Zr2Se2S (C2/m) by r2SCAN+rVV10, with independent particles -> k (film, λ = 365 nm) 0.90, 365 nm refractive index (RI) of the film 2.41
B2 PdBe by r2SCAN, with independent particles -> k (film, λ = 365 nm) 2.30, 365 nm refractive index (RI) of the film 1.91